Crystal	Space group	Case	Functional	Electron effective mass m* [mₑ]
monoclinic AsOF	Cc, monoclinic	at 2 gigapascals	rVV10	0.71
rhombohedral Ag$_3$GeF$_7$	R3m, rhombohedral	fixed Ag$_3$TiF$_7$ cell	PBEsol	0.43
monoclinic ZrPtSn$_2$S$_8$	C2/m, monoclinic	-	LDA	0.38
tetragonal BaScGeF	P4/nmm, tetragonal	-	SG4	2.36